Computed values

compound & space group & system & method & remark & relaxed work of separation (both faces together) [J/m²] \\
\hline
Cu (copper) & Fm-3m, cubic & cleavage fracture along a (110) sheet of H_i defects, 1 H per 4 primitive in-plane unit cells (planar density 2.77 × 10¹⁴ cm⁻²), electrically neutral cell, fracture plane between layers initially 1.26 Å apart & r2SCAN & not checked against measurements & 3.37 \\